First-principles data

ordered Ba1.5Sr0.5Si in Pmc21, electron carriers | r2SCAN + SOC (remark: The undoped crystal's own electrons and holes change the coefficient by 10 μV/K or more up to 10¹⁸ per cm³ at 600 K and up to 10¹⁹ at 900 K, and the second set's often at heavier doping and lower temperature too. Those values hang on the gap, and on giving electrons and holes the same relaxation time. r2SCAN usually makes a gap too narrow. HSE06 gives these bands a gap of 0.60 eV) | Seebeck coefficient α for a doping density of 1e+18/cm³ at 600 K: -250 μV/K | Seebeck coefficient α for a doping density of 1e+19/cm³ at 600 K: -320 μV/K | Seebeck coefficient α for a doping density of 1e+20/cm³ at 600 K: -156 μV/K | Seebeck coefficient α for a doping density of 1e+21/cm³ at 600 K: -68 μV/K
NaTi2(PO4)3 in R-3c, electrons | HSE06 + SOC (remark: The electrons are so heavy that they may hop rather than move in bands, which the calculation assumes) | Seebeck coefficient α for a doping density of 1e+18/cm³ at 600 K: -823 μV/K | Seebeck coefficient α for a doping density of 1e+19/cm³ at 600 K: -625 μV/K | Seebeck coefficient α for a doping density of 1e+20/cm³ at 600 K: -427 μV/K | Seebeck coefficient α for a doping density of 1e+21/cm³ at 600 K: -234 μV/K
K2GeAs2 in Ibam, hole carriers | r2SCAN + SOC (remark: The undoped crystal's own electrons and holes change the coefficient by 10 μV/K or more up to 10¹⁸ per cm³ at 900 K, and the second set's often at heavier doping and lower temperature too. Those values hang on the gap, and on giving electrons and holes the same relaxation time. r2SCAN usually makes a gap too narrow. HSE06 gives these bands a gap of 1.58 eV) | Seebeck coefficient α for a doping density of 1e+18/cm³ at 600 K: 673 μV/K | Seebeck coefficient α for a doping density of 1e+19/cm³ at 600 K: 475 μV/K | Seebeck coefficient α for a doping density of 1e+20/cm³ at 600 K: 281 μV/K | Seebeck coefficient α for a doping density of 1e+21/cm³ at 600 K: 108 μV/K
Ba2SrCaTe4 in P2/m, holes | HSE06 + SOC | Seebeck coefficient α for a doping density of 1e+18/cm³ at 600 K: 554 μV/K | Seebeck coefficient α for a doping density of 1e+19/cm³ at 600 K: 358 μV/K | Seebeck coefficient α for a doping density of 1e+20/cm³ at 600 K: 175 μV/K | Seebeck coefficient α for a doping density of 1e+21/cm³ at 600 K: 56 μV/K
half-Heusler ZnLiSb, hole carriers | r2SCAN + SOC (remark: The undoped crystal's own electrons and holes change the coefficient by 10 μV/K or more up to 10¹⁸ per cm³ at 900 K, and the second set's often at heavier doping and lower temperature too. Those values hang on the gap, and on giving electrons and holes the same relaxation time. r2SCAN usually makes a gap too narrow. HSE06 gives these bands a gap of 1.17 eV) | Seebeck coefficient α for a doping density of 1e+18/cm³ at 600 K: 483 μV/K | Seebeck coefficient α for a doping density of 1e+19/cm³ at 600 K: 290 μV/K | Seebeck coefficient α for a doping density of 1e+20/cm³ at 600 K: 128 μV/K
ordered Sr0.2Ca0.8Se in C2/m, hole carriers | HSE06 + SOC | Seebeck coefficient α for a doping density of 1e+18/cm³ at 600 K: 575 μV/K | Seebeck coefficient α for a doping density of 1e+19/cm³ at 600 K: 377 μV/K | Seebeck coefficient α for a doping density of 1e+20/cm³ at 600 K: 190 μV/K | Seebeck coefficient α for a doping density of 1e+21/cm³ at 600 K: 64 μV/K
CdAg2SiTeSe3 in Cm, electron carriers | r2SCAN + SOC (remark: The undoped crystal's own electrons and holes change the coefficient by 10 μV/K or more up to 10¹⁸ per cm³ at 900 K, and the second set's often at heavier doping and lower temperature too. Those values hang on the gap, and on giving electrons and holes the same relaxation time. r2SCAN usually makes a gap too narrow. HSE06 gives these bands a gap of 1.20 eV) | Seebeck coefficient α for a doping density of 1e+18/cm³ at 600 K: -320 μV/K | Seebeck coefficient α for a doping density of 1e+19/cm³ at 600 K: -146 μV/K | Seebeck coefficient α for a doping density of 1e+20/cm³ at 600 K: -51 μV/K
Mg5SeS4 in I4/mmm, electrons | HSE06 + SOC | Seebeck coefficient α for a doping density of 1e+18/cm³ at 600 K: -534 μV/K | Seebeck coefficient α for a doping density of 1e+19/cm³ at 600 K: -337 μV/K | Seebeck coefficient α for a doping density of 1e+20/cm³ at 600 K: -153 μV/K | Seebeck coefficient α for a doping density of 1e+21/cm³ at 600 K: -45 μV/K
Mo2AlCsO8 in P-3m1, hole carriers | HSE06 + SOC | Seebeck coefficient α for a doping density of 1e+18/cm³ at 600 K: 741 μV/K | Seebeck coefficient α for a doping density of 1e+19/cm³ at 600 K: 543 μV/K | Seebeck coefficient α for a doping density of 1e+20/cm³ at 600 K: 347 μV/K | Seebeck coefficient α for a doping density of 1e+21/cm³ at 600 K: 169 μV/K
Ca2Ga2GeO7 in P21, holes | HSE06 + SOC (remark: The holes are so heavy that they may hop rather than move in bands, which the calculation assumes) | Seebeck coefficient α for a doping density of 1e+18/cm³ at 600 K: 783 μV/K | Seebeck coefficient α for a doping density of 1e+19/cm³ at 600 K: 585 μV/K | Seebeck coefficient α for a doping density of 1e+20/cm³ at 600 K: 387 μV/K | Seebeck coefficient α for a doping density of 1e+21/cm³ at 600 K: 196 μV/K
ZnCd2S3 in Imm2, hole carriers | HSE06 + SOC | Seebeck coefficient α for a doping density of 1e+18/cm³ at 600 K: 666 μV/K | Seebeck coefficient α for a doping density of 1e+19/cm³ at 600 K: 469 μV/K | Seebeck coefficient α for a doping density of 1e+20/cm³ at 600 K: 281 μV/K | Seebeck coefficient α for a doping density of 1e+21/cm³ at 600 K: 122 μV/K
Ag2BaSiSe2S2 in C2, hole carriers | r2SCAN + SOC | Seebeck coefficient α for a doping density of 1e+18/cm³ at 600 K: 478 μV/K | Seebeck coefficient α for a doping density of 1e+19/cm³ at 600 K: 284 μV/K | Seebeck coefficient α for a doping density of 1e+20/cm³ at 600 K: 115 μV/K
double perovskite NbYSr2O6, electron carriers | HSE06 + SOC | Seebeck coefficient α for a doping density of 1e+18/cm³ at 600 K: -684 μV/K | Seebeck coefficient α for a doping density of 1e+19/cm³ at 600 K: -487 μV/K | Seebeck coefficient α for a doping density of 1e+20/cm³ at 600 K: -304 μV/K | Seebeck coefficient α for a doping density of 1e+21/cm³ at 600 K: -150 μV/K
Bi2O2S in P-3m1, electron carriers | HSE06 + SOC | Seebeck coefficient α for a doping density of 1e+18/cm³ at 600 K: -609 μV/K | Seebeck coefficient α for a doping density of 1e+19/cm³ at 600 K: -416 μV/K | Seebeck coefficient α for a doping density of 1e+20/cm³ at 600 K: -257 μV/K | Seebeck coefficient α for a doping density of 1e+21/cm³ at 600 K: -120 μV/K
CaZn2N2 in P-3m1, holes | HSE06 + SOC | Seebeck coefficient α for a doping density of 1e+18/cm³ at 600 K: 633 μV/K | Seebeck coefficient α for a doping density of 1e+19/cm³ at 600 K: 435 μV/K | Seebeck coefficient α for a doping density of 1e+20/cm³ at 600 K: 246 μV/K | Seebeck coefficient α for a doping density of 1e+21/cm³ at 600 K: 108 μV/K
MgAsS3 in C2/m, hole carriers | HSE06 + SOC | Seebeck coefficient α for a doping density of 1e+18/cm³ at 600 K: 787 μV/K | Seebeck coefficient α for a doping density of 1e+19/cm³ at 600 K: 588 μV/K | Seebeck coefficient α for a doping density of 1e+20/cm³ at 600 K: 390 μV/K | Seebeck coefficient α for a doping density of 1e+21/cm³ at 600 K: 194 μV/K
SnZrO4 in Cmmm, hole carriers | r2SCAN + SOC | Seebeck coefficient α for a doping density of 1e+18/cm³ at 600 K: 661 μV/K | Seebeck coefficient α for a doping density of 1e+19/cm³ at 600 K: 463 μV/K | Seebeck coefficient α for a doping density of 1e+20/cm³ at 600 K: 270 μV/K | Seebeck coefficient α for a doping density of 1e+21/cm³ at 600 K: 108 μV/K
AgSO3F in P21, holes | HSE06 + SOC | Seebeck coefficient α for a doping density of 1e+18/cm³ at 600 K: 757 μV/K | Seebeck coefficient α for a doping density of 1e+19/cm³ at 600 K: 559 μV/K | Seebeck coefficient α for a doping density of 1e+20/cm³ at 600 K: 360 μV/K | Seebeck coefficient α for a doping density of 1e+21/cm³ at 600 K: 160 μV/K
In2Zn3Te6 in R3, electron carriers | HSE06 + SOC | Seebeck coefficient α for a doping density of 1e+18/cm³ at 600 K: -364 μV/K | Seebeck coefficient α for a doping density of 1e+19/cm³ at 600 K: -190 μV/K | Seebeck coefficient α for a doping density of 1e+20/cm³ at 600 K: -133 μV/K | Seebeck coefficient α for a doping density of 1e+21/cm³ at 600 K: -81 μV/K
Cu2K2GeS4 in P2/c, hole carriers | r2SCAN + SOC | Seebeck coefficient α for a doping density of 1e+18/cm³ at 600 K: 792 μV/K | Seebeck coefficient α for a doping density of 1e+19/cm³ at 600 K: 594 μV/K | Seebeck coefficient α for a doping density of 1e+20/cm³ at 600 K: 396 μV/K | Seebeck coefficient α for a doping density of 1e+21/cm³ at 600 K: 196 μV/K
Bi2PrLi3 in P-3m1, hole carriers | r2SCAN + SOC (remark: The undoped crystal's own electrons and holes change the coefficient by 10 μV/K or more up to 10²⁰ per cm³ at 300 K, up to 10²⁰ at 600 K and up to 10²⁰ at 900 K, and the second set's often at heavier doping and lower temperature too. Those values, of which some even have their sign reversed, hang on the overlap, and on giving electrons and holes the same relaxation time. r2SCAN can close a real gap. In the DFT code and without spin-orbit coupling, HSE06 gives these bands no gap) | Seebeck coefficient α for a doping density of 1e+18/cm³ at 600 K: -21 μV/K | Seebeck coefficient α for a doping density of 1e+19/cm³ at 600 K: -20 μV/K | Seebeck coefficient α for a doping density of 1e+20/cm³ at 600 K: -11 μV/K | Seebeck coefficient α for a doping density of 1e+21/cm³ at 600 K: 34 μV/K
Sr3GeO in Imma, electron carriers | r2SCAN + SOC (remark: The undoped crystal's own electrons and holes change the coefficient by 10 μV/K or more up to 10¹⁸ per cm³ at 600 K and up to 10¹⁹ at 900 K, and the second set's often at heavier doping and lower temperature too. Those values hang on the gap, and on giving electrons and holes the same relaxation time. r2SCAN usually makes a gap too narrow. HSE06 gives these bands a gap of 0.56 eV) | Seebeck coefficient α for a doping density of 1e+18/cm³ at 600 K: -377 μV/K | Seebeck coefficient α for a doping density of 1e+19/cm³ at 600 K: -282 μV/K | Seebeck coefficient α for a doping density of 1e+20/cm³ at 600 K: -121 μV/K
Pt3DyB in P4mm, hole carriers | r2SCAN + SOC (remark: The undoped crystal's own electrons and holes change the coefficient by 10 μV/K or more up to 10²¹ per cm³ at 300 K, up to 10²¹ at 600 K and up to 10²¹ at 900 K, and the second set's often at heavier doping and lower temperature too. Those values, of which some even have their sign reversed, hang on the overlap, and on giving electrons and holes the same relaxation time. r2SCAN can close a real gap. In the DFT code and without spin-orbit coupling, HSE06 gives these bands no gap) | Seebeck coefficient α for a doping density of 1e+18/cm³ at 600 K: -1 μV/K | Seebeck coefficient α for a doping density of 1e+19/cm³ at 600 K: -1 μV/K | Seebeck coefficient α for a doping density of 1e+20/cm³ at 600 K: 0 μV/K | Seebeck coefficient α for a doping density of 1e+21/cm³ at 600 K: 4 μV/K
Pd2Ni2Ti2HfAs4 in Pm, hole carriers | HSE06 + SOC | Seebeck coefficient α for a doping density of 1e+18/cm³ at 600 K: -9 μV/K | Seebeck coefficient α for a doping density of 1e+19/cm³ at 600 K: -8 μV/K | Seebeck coefficient α for a doping density of 1e+20/cm³ at 600 K: 5 μV/K | Seebeck coefficient α for a doping density of 1e+21/cm³ at 600 K: 56 μV/K